Calculated properties

Calculations on the Cd-Fe pair (Cd_Ga–Fe_Ga) in wurtzite GaN [P63mc, no. 186] (charge -1, spin 5/2, about Cs symmetry, nucleus: Ga with 4 N at 1.90 to 1.95 Å, 3.24 Å from the atom with the most spin, mean of 2 alike) with r2SCAN on HSE06 geometries (remark: the isotropic part lacks core polarization; in a test radical the isotropic part was over 25% off the all-electron value) yield an isotropic ⁶⁹Ga hyperfine coupling a of 6.96 MHz and an axial ⁶⁹Ga hyperfine coupling b (A∥ = a + 2b) of 0.89 MHz.
Calculations on Be on Ga's site in β-Ga2O3 [C2/m] (charge 0, spin 1/2, on the Ga site with 4 O at a mean 1.84 Å, about Cs symmetry, nucleus: Ga with 4 O at 1.83 to 1.88 Å, 4.38 Å from the atom with the most spin) with r2SCAN on HSE06 geometries (remark: the isotropic part lacks core polarization; in a test radical the isotropic part was over 25% off the all-electron value) yield an isotropic ⁶⁹Ga hyperfine coupling a of -3.36 MHz and an axial ⁶⁹Ga hyperfine coupling b (A∥ = a + 2b) of 0.20 MHz.